DFT results

| formula | space group | functional | bulk modulus [GPa] |
|---|---|---|---|
| C₈H₂₀Br₂CoO₆ | P1̄, No. 2 | r2SCAN+rVV10 | 15 |